DFT results

| crystal | system | functional | remark | result |
|---|---|---|---|---|
| amorphous indium gallium zinc oxide with an atomic ratio of In:Ga:Zn = 1:4:1 | O atom (neighbours Ga at 1.82 Å (which has 3 O), Ga at 1.86 Å (5 O), Zn at 2.02 Å (5 O); 2.86 Å from the defect) at interstitial H (charge -1; as H on metal; nearest metals Ga at 1.6 Å, Zn at 1.8 Å, Ga at 2.8 Å, Ga at 2.9 Å and In at 3.1 Å) | HSE06 on r2SCAN geometries | such values missed their lab check; a learned potential made the glass; usually not the lowest form at this charge; includes a lasting rearrangement of the glass; the sign means little, as η is near 1 | ¹⁷O quadrupolar coupling constant C_Q 5.32 MHz; EFG tensor asymmetry 0.90 |
| amorphous indium gallium zinc oxide with an atomic ratio of In:Ga:Zn = 3:2:1 | O atom (bonded to 1 In, 1 Ga and 2 Zn; 3.35 Å from the defect) at interstitial H (charge -1; as H on metal; nearest metals Zn at 1.7 Å, In at 2.0 Å, Ga at 3.0 Å, In at 3.3 Å and Zn at 3.4 Å) | HSE06 on r2SCAN geometries | such values missed their lab check; a learned potential made the glass; usually not the lowest form at this charge; includes a lasting rearrangement of the glass | ¹⁷O quadrupolar coupling constant C_Q -1.93 MHz |
| amorphous oxide of In and Ga in the atomic ratio 2:1 | O atom (bonded to 3 In and 1 Ga; 2.82 Å from the defect) at interstitial H (charge -1; as H on metal; nearest metals In at 1.9 Å, In at 1.9 Å, Ga at 2.6 Å, In at 3.2 Å and Ga at 3.3 Å) | HSE06 on r2SCAN geometries | such values missed their lab check; a learned potential made the glass; usually not the lowest form at this charge; includes a lasting rearrangement of the glass | ¹⁷O quadrupolar coupling constant C_Q 3.13 MHz |
| InGaZnO₄ (amorphous) | O atom (bonded to 3 In and 1 Ga; 3.69 Å from the defect) at an O vacancy holding one H (charge -1; as H on metal; the missing O was bonded to 1 In and 2 Ga; nearest metals Ga at 1.7 Å, Ga at 1.8 Å, In at 2.4 Å, Zn at 2.8 Å and Zn at 3.2 Å) | DFT-r2SCAN | such values missed their lab check; a learned potential made the glass; metals trap two of the electrons, and in HSE06 such forms are almost never as stable as charge +1 | ¹⁷O quadrupolar coupling constant C_Q 3.73 MHz; EFG tensor asymmetry 0.13 |
| In₂O₃ (amorphous) | O atom (bonded to 4 In; 3.70 Å from the defect) at an O vacancy holding one H (charge +1; as H on metal; the missing O was bonded to 3 In; nearest metals In at 2.1 Å, In at 2.2 Å, In at 2.3 Å, In at 3.1 Å and In at 3.2 Å) | LAK on r2SCAN geometries | such values missed their lab check; a learned potential made the glass | ¹⁷O quadrupolar coupling constant C_Q -1.71 MHz |
| amorphous Ga-Zn oxide (Ga:Zn = 5:1) | O atom (bonded to 2 Ga and 1 Zn; 3.94 Å from the defect) at interstitial H (charge +1; as a hydroxyl; nearest metals Ga at 2.4 Å, Ga at 2.4 Å, Ga at 2.6 Å, Zn at 2.7 Å and Zn at 3.1 Å) | LAK on r2SCAN geometries | such values missed their lab check; a learned potential made the glass; the sign means little, as η is near 1 | ¹⁷O quadrupolar coupling constant C_Q -3.59 MHz |
| amorphous oxide of In and Ga in the atomic ratio 1:5 | O atom (bonded to 1 In and 2 Ga; 3.58 Å from the defect) at an O vacancy holding one H (charge +1; as H on metal; the missing O was bonded to 1 In and 2 Ga; nearest metals Ga at 1.9 Å, Ga at 2.1 Å, In at 2.2 Å, Ga at 3.6 Å and Ga at 3.6 Å) | HSE06 on r2SCAN geometries | such values missed their lab check; a learned potential made the glass | ¹⁷O quadrupolar coupling constant C_Q 6.35 MHz |
| amorphous oxide of Ga and Zn in the atomic ratio 1:2 | O atom (bonded to 1 Ga and 3 Zn; 3.06 Å from the defect) at an O vacancy holding one H (charge -1; as H on metal; the missing O was bonded to 1 Ga and 2 Zn; nearest metals Zn at 1.3 Å, Zn at 2.0 Å, Ga at 2.7 Å, Ga at 3.2 Å and Ga at 3.4 Å) | LAK on r2SCAN geometries | such values missed their lab check; a learned potential made the glass; metals trap two of the electrons, and in HSE06 such forms are almost never as stable as charge +1; the sign means little, as η is near 1 | ¹⁷O quadrupolar coupling constant C_Q 1.12 MHz |
| amorphous oxide of Ga and Zn in the atomic ratio 2:1 | O atom (bonded to 3 Ga at 1.85 to 1.98 Å), quenched structure 7, no defects | HSE06 on r2SCAN geometries | such values missed their lab check; a learned potential made the glass | ¹⁷O quadrupolar coupling constant C_Q 5.90 MHz |
| amorphous oxide of In and Zn in the atomic ratio 5:1 | O atom (bonded to 4 In at 2.10 to 2.22 Å), quenched structure 4, no defects | HSE06 on r2SCAN geometries | such values missed their lab check; a learned potential made the glass; the sign means little, as η is near 1 | ¹⁷O quadrupolar coupling constant C_Q 1.79 MHz |
| amorphous oxide of In and Ga in the atomic ratio 1:2 | O atom (bonded to 1 In and 2 Ga; 3.00 Å from the defect) at interstitial H (charge -1; as a hydroxyl; nearest metals Ga at 2.5 Å, In at 2.7 Å, Ga at 2.8 Å, Ga at 3.0 Å and In at 3.1 Å) | HSE06 on r2SCAN geometries | such values missed their lab check; a learned potential made the glass; metals trap two of the electrons, and in HSE06 such forms are almost never as stable as charge +1 | ¹⁷O quadrupolar coupling constant C_Q 5.48 MHz |
| amorphous oxide of In and Zn in the atomic ratio 2:1 | O atom (bonded to 1 In and 2 Zn at 1.91 to 2.10 Å), quenched structure 5, no defects | DFT-r2SCAN | such values missed their lab check; a learned potential made the glass | ¹⁷O quadrupolar coupling constant C_Q 3.94 MHz; EFG tensor asymmetry 0.63 |
| amorphous In-Ga-Zn oxide (In:Ga:Zn = 2:3:1) | O atom (bonded to 2 In, 1 Ga and 1 Zn; to 2 In and 1 Ga without the defect; 3.72 Å from the defect) at interstitial H (charge +1; as a hydroxyl; nearest metals Ga at 2.4 Å, Ga at 2.5 Å, Ga at 2.6 Å, In at 2.8 Å and Zn at 2.8 Å) | HSE06 on r2SCAN geometries | such values missed their lab check; a learned potential made the glass | ¹⁷O quadrupolar coupling constant C_Q 3.99 MHz |
| amorphous indium gallium zinc oxide with an atomic ratio of In:Ga:Zn = 2:1:3 | O atom (bonded to 2 In and 2 Zn; 3.30 Å from the defect) at interstitial H (charge +1; as a hydroxyl; nearest metals Ga at 2.5 Å, In at 2.5 Å, Ga at 2.8 Å, Zn at 2.9 Å and In at 2.9 Å) | LAK on r2SCAN geometries | such values missed their lab check; a learned potential made the glass | ¹⁷O quadrupolar coupling constant C_Q -2.46 MHz |
| amorphous In-Zn oxide (In:Zn = 1:5) | O atom (bonded to 1 In and 2 Zn; 3.62 Å from the defect) at an O vacancy holding one H (charge -1; as H on metal; the missing O was bonded to 4 Zn; nearest metals Zn at 1.7 Å, Zn at 1.8 Å, Zn at 1.9 Å, Zn at 2.1 Å and Zn at 3.2 Å) | HSE06 on r2SCAN geometries | such values missed their lab check; a learned potential made the glass; it may ionize in a larger cell; metals trap two of the electrons, and in HSE06 such forms are almost never as stable as charge +1 | ¹⁷O quadrupolar coupling constant C_Q -4.30 MHz |
| amorphous In-Ga-Zn oxide (In:Ga:Zn = 1:1:2) | O atom (bonded to 1 Ga and 2 Zn; 2.82 Å from the defect) at interstitial H (charge -1; as H on metal; nearest metals Zn at 1.6 Å, Zn at 1.9 Å, Ga at 2.5 Å, Zn at 2.6 Å and Ga at 3.0 Å) | HSE06 on r2SCAN geometries | such values missed their lab check; a learned potential made the glass; usually not the lowest form at this charge | ¹⁷O quadrupolar coupling constant C_Q -3.22 MHz |